Within DFT-LDA, Ga₂Al₄P₃As₃ (space group P3m1) is found to have an electron band mass of 0.29 mₑ.
Al₅As₃Se₃ (space group Pmm2) (pressure: 0.5 GPa) was studied in DFT (PBEsol), where its electron band mass equals 0.30 mₑ.
Within rev-vdW-DF2, C4H9N (space group P21/c) (+4.5% shear strain between [100] and [010]) (remark: doubtful: the cell may not be fully relaxed) is found to have an electron band mass of 2.21 mₑ.
Li₂Lu₂Pd₂PbSi (space group R3m) was studied in DFT-LDA, where its electron band mass equals 0.37 mₑ.